Simulation summary

NiPdAu2Sb8 [I4/mmm] by hybrid DFT (HSE06) → V/N 24.5 Å³ per atom
As2O3 [P31c, trigonal], pressure: 7.5 GPa by mTASK → theoretical Eg 3.54 eV; vs experiment: As2O3 (phase not stated) at ambient pressure: band gap 4.0 eV
Ba2LaTaO6 [Fm-3m, cubic] by PET-OMat-S (machine-learned potential) → V/N 16.8 Å³ per atom
Ti3VW2Rh3Ga3 [Imm2, orthorhombic] by DFT (r2SCAN) (remark: not the ground state) → electronic DOS in a window of about ±0.4 eV centered on the Fermi energy 0.610 states/eV per atom, spin polarization near the Fermi level -56.20 %, maximum zone-centre vibrational frequency of the computational cell 273.5 cm^-1, maximum local spin moment 2.605 Bohr magnetons, ΔH_mix relative to TiVRhGa (F-43m) and TiWRhGa (F-43m) -12.36 meV atom⁻¹